{"formula": "zincblende ZnS", "sg": "F-43m", "case": "H-on-S substitution", "xc": "r2SCAN meta-GGA", "Bader charge of the H atom in charge state +1 [e]": -0.45, "Bader charge of the H atom in charge state -1 [e]": -0.46}